Computed values

C15H24N2O4 (space group P1) by r2SCAN+rVV10 → N 2p PDOS per atom integrated over occupied states 3.9, normalized first moment of the occupied N 2p projected density of states about the VBM -6.95 eV
tetragonal Ga2MgSiAs4 (space group I-42m) by r2SCAN → As 4p PDOS per atom integrated over occupied states 3.9, normalized first moment of the occupied As 4p projected density of states about the VBM -2.62 eV
monoclinic calcium actinium zirconium oxide CaAc2ZrO6 (space group P2_1/c) by r2SCAN → O 2p PDOS per atom integrated over occupied states 4.9, normalized first moment of the occupied O 2p projected density of states about the VBM -1.36 eV
triclinic barium strontium chromium fluoride BaSr2CrF8 (space group P-1) by r2SCAN+U → Ba 5p PDOS per atom integrated over occupied states 5.9, normalized first moment of the occupied Ba 5p projected density of states about the VBM -11.53 eV, Cr 3d PDOS per atom integrated over occupied states 4.3, normalized first moment of the occupied Cr 3d projected density of states about the VBM -1.03 eV, F 2p PDOS per atom integrated over occupied states 5.8, normalized first moment of the occupied F 2p projected density of states about the VBM -4.53 eV
hexagonal hafnium tin sulfide Hf5Sn3S (space group P6_3/mcm) by r2SCAN → Hf 5d PDOS per atom integrated over occupied states 3.2, occupied Hf 5d band centre relative to E_F -2.59 eV, Sn 5s PDOS per atom integrated over occupied states 1.2, occupied Sn 5s band centre relative to E_F -8.45 eV, Sn 5p PDOS per atom integrated over occupied states 3.0, occupied Sn 5p band centre relative to E_F -3.30 eV
trigonal barium palladium chromium oxide BaPdCr2O8 (space group P-3) by r2SCAN → O 2p PDOS per atom integrated over occupied states 4.8, normalized first moment of the occupied O 2p projected density of states about the VBM -3.58 eV
hexagonal ZnMn4SiC2 (space group P-6m2) by r2SCAN → Mn 3d PDOS per atom integrated over occupied states 5.7, occupied Mn 3d band centre relative to E_F -2.98 eV, Zn 3d PDOS per atom integrated over occupied states 10, occupied Zn 3d band centre relative to E_F -7.37 eV, Si 3p PDOS per atom integrated over occupied states 2.9, occupied Si 3p band centre relative to E_F -4.82 eV
Cs2Ag2PbF6 (space group C2/m) by r2SCAN → Cs 5p PDOS per atom integrated over occupied states 5.9, normalized first moment of the occupied Cs 5p projected density of states about the VBM -6.77 eV, Ag 4d PDOS per atom integrated over occupied states 9.9, normalized first moment of the occupied Ag 4d projected density of states about the VBM -1.57 eV, Pb 6s PDOS per atom integrated over occupied states 1.9, normalized first moment of the occupied Pb 6s projected density of states about the VBM -5.07 eV
orthorhombic Bi2CaTeO8 (space group Cmmm) by r2SCAN → Bi 6s PDOS per atom integrated over occupied states 1.5, occupied Bi 6s band centre relative to E_F -8.92 eV, Bi 6p PDOS per atom integrated over occupied states 1.2, occupied Bi 6p band centre relative to E_F -4.92 eV, Te 5s PDOS per atom integrated over occupied states 0.7, occupied Te 5s band centre relative to E_F -10.48 eV
Mg2IrSi (space group P63/mmc) by r2SCAN → Ir 5d PDOS per atom integrated over occupied states 8.4, occupied Ir 5d band centre relative to E_F -3.13 eV, Si 3p PDOS per atom integrated over occupied states 3.4, occupied Si 3p band centre relative to E_F -3.75 eV
Li3Cm(BO3)2 (space group P21/c) by r2SCAN → Cm 6d PDOS per atom integrated over occupied states 1.1, occupied Cm 6d band center relative to the VBM -3.62 eV, Cm 5f PDOS per atom integrated over occupied states 7.1, occupied Cm 5f band center relative to the VBM -0.78 eV, B 2p PDOS per atom integrated over occupied states 1.0, normalized first moment of the occupied B 2p projected density of states about the VBM -4.81 eV
orthorhombic hafnium ruthenium nitride Hf3RuN (space group Cmcm) by r2SCAN → Hf 5d PDOS per atom integrated over occupied states 2.7, occupied Hf 5d band centre relative to E_F -2.47 eV, Ru 4d PDOS per atom integrated over occupied states 7.3, occupied Ru 4d band centre relative to E_F -2.53 eV, N 2p PDOS per atom integrated over occupied states 4.1, occupied N 2p band centre relative to E_F -5.08 eV
tetragonal intermetallic La2CuIn (space group P4/mmm) by r2SCAN → In 5s PDOS per atom integrated over occupied states 1.2, occupied In 5s band centre relative to E_F -5.28 eV, In 5p PDOS per atom integrated over occupied states 2.0, occupied In 5p band centre relative to E_F -1.44 eV
monoclinic cesium copper silver phosphide Cs4CuAgP2 (space group C2/m) by r2SCAN+rVV10 → P 3p PDOS per atom integrated over occupied states 4.6, normalized first moment of the occupied P 3p projected density of states about the VBM -1.49 eV
La3Al2VO9 (space group C2/m) by r2SCAN+U → La 5d PDOS per atom integrated over occupied states 1.1, normalized first moment of the occupied La 5d projected density of states about the VBM -4.70 eV, La 4f PDOS per atom integrated over occupied states 0.2, normalized first moment of the occupied La 4f projected density of states about the VBM -3.63 eV, Al 3p PDOS per atom integrated over occupied states 0.6, normalized first moment of the occupied Al 3p projected density of states about the VBM -5.94 eV
monoclinic indium chromium fluoride InCrF6 (space group C2/m) by r2SCAN+U+rVV10 → F 2p PDOS per atom integrated over occupied states 5.6, normalized first moment of the occupied F 2p projected density of states about the VBM -3.52 eV
Ta2AlB6 (space group P6/mmm) by r2SCAN → Ta 5d PDOS per atom integrated over occupied states 4.0, occupied Ta 5d band centre relative to E_F -5.05 eV, Al 3p PDOS per atom integrated over occupied states 1.4, occupied Al 3p band centre relative to E_F -9.29 eV, B 2p PDOS per atom integrated over occupied states 2.6, occupied B 2p band centre relative to E_F -6.76 eV
orthorhombic intermetallic Zr5Bi (space group Cmmm) by r2SCAN → Zr 4d PDOS per atom integrated over occupied states 3.1, occupied Zr 4d band centre relative to E_F -1.43 eV, Bi 6s PDOS per atom integrated over occupied states 1.6, occupied Bi 6s band centre relative to E_F -11.87 eV, Bi 6p PDOS per atom integrated over occupied states 3.6, occupied Bi 6p band centre relative to E_F -3.74 eV
monoclinic intermetallic Ba8In2Sn (space group C2/m) by r2SCAN → Sn 5s PDOS per atom integrated over occupied states 1.8, occupied Sn 5s band centre relative to E_F -6.69 eV, Sn 5p PDOS per atom integrated over occupied states 4.2, occupied Sn 5p band centre relative to E_F -1.34 eV
monoclinic intermetallic Y2Sc3Rh2 (space group C2/m) by r2SCAN → Y 4d PDOS per atom integrated over occupied states 2.1, occupied Y 4d band centre relative to E_F -1.62 eV, Sc 3d PDOS per atom integrated over occupied states 1.7, occupied Sc 3d band centre relative to E_F -1.75 eV, Rh 4d PDOS per atom integrated over occupied states 8.5, occupied Rh 4d band centre relative to E_F -2.84 eV
orthorhombic InLa4SbN (space group Cmcm) by r2SCAN+rVV10 → In 5p PDOS per atom integrated over occupied states 2.3, occupied In 5p band centre relative to E_F -1.10 eV, Sb 5s PDOS per atom integrated over occupied states 1.5, occupied Sb 5s band centre relative to E_F -9.35 eV, Sb 5p PDOS per atom integrated over occupied states 3.7, occupied Sb 5p band centre relative to E_F -2.61 eV
hexagonal niobium indium carbide Nb4InC3 (space group P6_3/mmc) by r2SCAN → Nb 4d PDOS per atom integrated over occupied states 4.0, occupied Nb 4d band centre relative to E_F -3.84 eV, In 5s PDOS per atom integrated over occupied states 1.1, occupied In 5s band centre relative to E_F -6.17 eV, In 5p PDOS per atom integrated over occupied states 2.1, occupied In 5p band centre relative to E_F -3.50 eV
triclinic VLiH4P4O14 (space group P-1) by r2SCAN+U+rVV10 → V 3d PDOS per atom integrated over occupied states 3.0, normalized first moment of the occupied V 3d projected density of states about the VBM -2.13 eV, H 1s PDOS per atom integrated over occupied states 0.3, normalized first moment of the occupied H 1s projected density of states about the VBM -8.85 eV, P 3p PDOS per atom integrated over occupied states 1.0, normalized first moment of the occupied P 3p projected density of states about the VBM -6.96 eV
triclinic CuHTe (space group P-1) by r2SCAN+rVV10 → Te 5p PDOS per atom integrated over occupied states 4.4, occupied Te 5p band centre relative to E_F -3.24 eV
orthorhombic intermetallic Ba2CuZn3 (space group Fmmm) by r2SCAN → Ba 5p PDOS per atom integrated over occupied states 6.0, occupied Ba 5p band centre relative to E_F -13.97 eV, Cu 3d PDOS per atom integrated over occupied states 9.9, occupied Cu 3d band centre relative to E_F -2.86 eV, Zn 3d PDOS per atom integrated over occupied states 10, occupied Zn 3d band centre relative to E_F -7.44 eV
tetragonal yttrium rhodium arsenide Y2Rh5As2 (space group P4/mmm) by r2SCAN → Y 4d PDOS per atom integrated over occupied states 2.0, occupied Y 4d band centre relative to E_F -2.68 eV, Rh 4d PDOS per atom integrated over occupied states 8.3, occupied Rh 4d band centre relative to E_F -2.42 eV, As 4s PDOS per atom integrated over occupied states 1.5, occupied As 4s band centre relative to E_F -12.49 eV
tetragonal PtNi8Si4B2 (space group I-42m) by r2SCAN → B 2p PDOS per atom integrated over occupied states 2.7, occupied B 2p band centre relative to E_F -5.60 eV
trigonal erbium aluminum germanide ErAl2Ge2 (space group P-3m1) by r2SCAN → Er 5d PDOS per atom integrated over occupied states 2.2, occupied Er 5d band centre relative to E_F -3.27 eV, Al 3p PDOS per atom integrated over occupied states 1.8, occupied Al 3p band centre relative to E_F -5.32 eV, Ge 4s PDOS per atom integrated over occupied states 1.2, occupied Ge 4s band centre relative to E_F -9.73 eV
tetragonal intermetallic Zr3Ru2Pt (space group P4/mmm) by r2SCAN → Zr 4d PDOS per atom integrated over occupied states 2.9, occupied Zr 4d band centre relative to E_F -3.02 eV, Ru 4d PDOS per atom integrated over occupied states 7.4, occupied Ru 4d band centre relative to E_F -2.82 eV, Pt 5d PDOS per atom integrated over occupied states 8.9, occupied Pt 5d band centre relative to E_F -4.12 eV
monoclinic C9H6N2O3 (space group P2_1/c) by r2SCAN+rVV10 → N 2p PDOS per atom integrated over occupied states 2.0, normalized first moment of the occupied N 2p projected density of states about the VBM -7.69 eV
monoclinic intermetallic LaAuSn2 (space group P2_1/m) by r2SCAN → Sn 5s PDOS per atom integrated over occupied states 1.4, occupied Sn 5s band centre relative to E_F -7.77 eV, Sn 5p PDOS per atom integrated over occupied states 2.8, occupied Sn 5p band centre relative to E_F -3.16 eV
TlCe(CO3)2 (space group C2/c) by r2SCAN+U → Tl 6s PDOS per atom integrated over occupied states 1.9, normalized first moment of the occupied Tl 6s projected density of states about the VBM -4.42 eV, Tl 6p PDOS per atom integrated over occupied states 0.4, normalized first moment of the occupied Tl 6p projected density of states about the VBM -5.10 eV, Ce 5d PDOS per atom integrated over occupied states 1.1, normalized first moment of the occupied Ce 5d projected density of states about the VBM -5.99 eV